RPA@r2SCAN predicts that In2CaGeO6 (R3, rhombohedral) (R3 ordered phase, 80% dissimilar pairs) has a configurational energy relative to the ordered R-3 structure containing 40% unlike pairs of -36.45 meV atom⁻¹.